Within r2SCAN+rVV10, the reaction Si-O + H2S → Si-SH + H-O of one molecule with one Si-O bond in amorphous carbon-doped silicon oxide (SiCOH) with a methyl/Si molar ratio of two thirds (represented by Si₂₇C₁₈O₄₅H₅₄) (at one 1.62 Å bond picked as typical, with the attacked Si bonded to 3 O and 1 C, and the leaving O to 2 Si at an angle of 150° to the bond) (remark: this method missed its lab check on reaction energies; the glass is a bond-switching model) is found to have a free energy of reaction (each gas at 1 bar, 25 °C) of 1.51 eV, a free energy of reaction (each gas at 1 bar, 400 °C) of 2.10 eV and a free energy of reaction (each gas at 1 bar, 900 °C) of 2.85 eV.
Within r2SCAN+rVV10, the reaction Si-H + HBr → Si-Br + H2 of one molecule with one Si-H bond in hydrogenated a-SiCN containing 39 atom % H (Si₃₆N₂₂C₂₈H₅₄ supercell) (at one 1.5 Å bond picked as typical, with the attacked Si bonded to 1 H, 1 N and 2 C, and the leaving H to 1 Si) (remark: this method missed its lab check on reaction energies; the glass is a bond-switching model) is found to have a free energy of reaction (each gas at 1 bar, with the by-product removed to the gas, 25 °C) of -0.98 eV, a free energy of reaction (each gas at 1 bar, with the by-product removed to the gas, 400 °C) of -0.89 eV and a free energy of reaction (each gas at 1 bar, with the by-product removed to the gas, 900 °C) of -0.80 eV.
The reaction Si-C + NH3 → Si-NH2 + H-C of one molecule with one Si-C bond in a-SiC:H with 42 at.% H (modeled as Si₄₀C₄₄H₆₀) (at one 1.88 Å bond picked as typical, with the attacked Si bonded to 4 C, and the leaving C to 2 H and 2 Si at angles of 107°, 108° and 111° to the bond) was studied in r2SCAN+rVV10 (remark: this method missed its lab check on reaction energies; the glass is a bond-switching model), where its free energy of reaction (each gas at 1 bar, 25 °C) equals 1.84 eV, its free energy of reaction (each gas at 1 bar, 400 °C) equals 2.47 eV and its free energy of reaction (each gas at 1 bar, 900 °C) equals 3.28 eV.